{"compound": "Si3Ge (P-4m2) with Te on 0.521% of the Si sites (1.9×10²⁰ cm⁻³)", "system": "ordered alloy, periodic array of neutral dopants, site beside 2 Si and 2 Ge, at the undoped r2SCAN lattice, site symmetry mm2, no spin-orbit coupling", "method": "LAK on r2SCAN geometries", "remark": "the same calculation in HSE06 missed its lab check; another form is close in energy, and other methods may prefer it", "calculated change in the band gap (undoped host with as many electrons in jellium) [eV]": 0.002}
{"compound": "InAlP₂:Si (P-4m2, [Si] = 6.8×10²⁰ cm⁻³, 6.25% of In sites)", "system": "ordered alloy phase, periodic dopants in the neutral charge state, undoped r2SCAN lattice vectors, spin-orbit effects omitted", "method": "LAK on r2SCAN geometries", "remark": "the same calculation in HSE06 missed its lab check", "calculated change in the band gap (undoped host with as many electrons in jellium) [eV]": 0.001}
{"compound": "Ce-doped ZnO (P63mc, 2.78% of Zn sites substituted, 1.2×10²¹ cm⁻³)", "system": "periodic neutral dopants, r2SCAN lattice of the undoped material, dopant site symmetry m, SOC not included", "method": "HSE06 on r2SCAN geometries", "remark": "this method missed its lab check; another form is close in energy, and other methods may prefer it", "calculated change in the band gap (undoped host with as many electrons in jellium) [eV]": -0.136, "rise of the absorption edge (undoped host with as many electrons in jellium) [eV]": 1.223, "optical effective mass (undoped host with as many electrons in jellium) [m_e]": 0.437, "unscreened plasma energy (undoped host with as many electrons in jellium) [eV]": 1.93}
{"compound": "F-43m InSb host with cadmium incorporated at 1.56% of the indium lattice positions (2.3×10²⁰ cm⁻³)", "system": "periodic impurity array (q = 0), undoped r2SCAN+rVV10 latt. params., w/o SOC", "method": "TASK on r2SCAN geometries", "remark": "the same calculation in HSE06 missed its lab check", "calculated change in the band gap (undoped host with as many holes in jellium) [eV]": 0.002, "rise of the absorption edge (undoped host with as many holes in jellium) [eV]": 0.272, "optical effective mass (undoped host with as many holes in jellium) [m_e]": 0.353, "unscreened plasma energy (undoped host with as many holes in jellium) [eV]": 0.938}
{"compound": "cubic SrTiO3 (Pm-3m) with W on 12.5% of the Ti sites (2.1×10²¹ cm⁻³)", "system": "periodic array of neutral dopants, at the undoped r2SCAN lattice, no spin-orbit coupling", "method": "HSE06 on r2SCAN geometries", "remark": "this method missed its lab check", "calculated change in the band gap (undoped host with as many electrons in jellium) [eV]": 0.256, "optical effective mass (undoped host with as many electrons in jellium) [m_e]": 0.761, "unscreened plasma energy (undoped host with as many electrons in jellium) [eV]": 2.76}
{"compound": "Ge-substituted Zn₂SnO₄ (P₄₁₂₂) (3.12% Zn-site substitution, [Ge] = 7.7×10²⁰ cm⁻³)", "system": "charge-neutral periodic doping, site bonded to 6 oxygen atoms, cell fixed to the undoped r2SCAN lattice, dopant site symmetry 2, no spin-orbit interaction", "method": "TASK on r2SCAN geometries", "remark": "the same calculation in HSE06 missed its lab check; another form is close in energy, and other methods may prefer it", "calculated change in the band gap (undoped host with as many electrons in jellium) [eV]": -0.054, "rise of the absorption edge (undoped host with as many electrons in jellium) [eV]": 1.244, "optical effective mass (undoped host with as many electrons in jellium) [m_e]": 0.482, "unscreened plasma energy (undoped host with as many electrons in jellium) [eV]": 2.10}
{"compound": "BP (F-43m) with 3.12% of the P atoms replaced by Ge (1.3×10²¹ cm⁻³)", "system": "periodic charge-neutral doping, pristine r2SCAN lattice constants, SOC not included", "method": "LAK on r2SCAN geometries", "remark": "the same calculation in HSE06 missed its lab check", "calculated change in the band gap (undoped host with as many holes in jellium) [eV]": 0.021, "optical effective mass (undoped host with as many holes in jellium) [m_e]": 0.420, "unscreened plasma energy (undoped host with as many holes in jellium) [eV]": 2.10}
{"compound": "rutile GeO2 (P42/mnm) with Sb on 4.17% of the Ge sites (1.5×10²¹ cm⁻³)", "system": "periodic array of neutral dopants, at the undoped r2SCAN lattice, no spin-orbit coupling", "method": "TASK on r2SCAN geometries", "remark": "the same calculation in HSE06 missed its lab check", "calculated change in the band gap (undoped host with as many electrons in jellium) [eV]": -0.013, "rise of the absorption edge (undoped host with as many electrons in jellium) [eV]": 1.449, "optical effective mass (undoped host with as many electrons in jellium) [m_e]": 0.499, "unscreened plasma energy (undoped host with as many electrons in jellium) [eV]": 2.03}
{"compound": "InGaZnO₄ in the R3m structure with 11.1% Ge occupancy of the Zn positions (dopant density 1.4×10²¹ cm⁻³)", "system": "host crystal with unmixed Ga and Zn layers at its undoped r2SCAN lattice constants, regularly spaced neutral dopants on sites with mirror symmetry only, without spin-orbit effects", "method": "r2SCAN meta-GGA", "remark": "the same calculation in HSE06 missed its lab check", "calculated change in the band gap (undoped host with as many electrons in jellium) [eV]": -0.001, "rise of the absorption edge (undoped host with as many electrons in jellium) [eV]": 1.893, "optical effective mass (undoped host with as many electrons in jellium) [m_e]": 0.633, "unscreened plasma energy (undoped host with as many electrons in jellium) [eV]": 2.44}
{"compound": "BP (F-43m) with Se on 6.25% of the P sites (2.7×10²¹ cm⁻³)", "system": "periodic array of neutral dopants, at the undoped r2SCAN lattice, no spin-orbit coupling", "method": "HSE06 on r2SCAN geometries", "remark": "this method missed its lab check", "calculated change in the band gap (undoped host with as many electrons in jellium) [eV]": -0.070, "optical effective mass (undoped host with as many electrons in jellium) [m_e]": 0.426, "unscreened plasma energy (undoped host with as many electrons in jellium) [eV]": 2.95}
{"compound": "Si3Ge (P-4m2) with Al on 0.521% of the Si sites (1.9×10²⁰ cm⁻³)", "system": "ordered alloy, periodic array of neutral dopants, site beside 2 Si and 2 Ge, at the undoped r2SCAN lattice, site symmetry mm2, no spin-orbit coupling", "method": "TASK on r2SCAN geometries", "remark": "the same calculation in HSE06 missed its lab check; another form is close in energy, and other methods may prefer it", "calculated change in the band gap (undoped host with as many holes in jellium) [eV]": 0.004, "optical effective mass (undoped host with as many holes in jellium) [m_e]": 0.287, "unscreened plasma energy (undoped host with as many holes in jellium) [eV]": 0.952}
{"compound": "F-43m ZnTe host with sodium incorporated at 3.12% of the zinc lattice positions (5.6×10²⁰ cm⁻³)", "system": "periodic impurity array (q = 0), undoped r2SCAN+rVV10 latt. params., w/o SOC", "method": "r2SCAN meta-GGA", "remark": "the same calculation in HSE06 missed its lab check", "calculated change in the band gap (undoped host with as many holes in jellium) [eV]": 0.010, "rise of the absorption edge (undoped host with as many holes in jellium) [eV]": 0.300, "optical effective mass (undoped host with as many holes in jellium) [m_e]": 0.525, "unscreened plasma energy (undoped host with as many holes in jellium) [eV]": 1.21}